DFT results

ordered SrHf0.5Zr0.5O3 (I4/m); PBEsol; E_f: -3.46 eV/atom
PtFe8 (I4/mmm); r2SCAN; calculated band gap: 0.00 eV
NiWTi2 (P4/mmm); PBEsol; θ_D^el: 348.0 K
RuY3Ba, (001) slab, about 13 Å thick (on the ordered crystal's own axes), with Ca for the outermost Ba; HSE06; net spin moment: 0.10 Bohr magnetons per atom
NiPdCo4Fe6 (P2/m), V(Co) (q = 0) (site 2 of 2), 24-atom cell; PBEsol; mean radial displacement of the defect's first coordination shell (positive outward): -0.038 Å; largest displacement of a host atom: 0.110 Å
V4Cr2Mn3 (P-3m1); PBEsol; DOS within ~0.4 eV of E_F: 0.758 states/eV per atom
NbO, (110) slab, about 10 Å thick, with Sb for the outermost Nb; PBEsol; WF: 4.16 eV
MgCa4 (100) surface (I4/m), 9.6 Å film; PBEsol; DOS within ~0.2 eV of E_F: 1.204 states/eV per atom